We ran r2SCAN on Fe₄VMg (F4̄3m, cubic) (remark: doubtful) and found that its density of states within about 0.2 eV of the Fermi level is 0.358 states/eV per atom, its spin polarisation near the Fermi level is -6.35 % and its largest spin moment on one atom is 2.619 μB.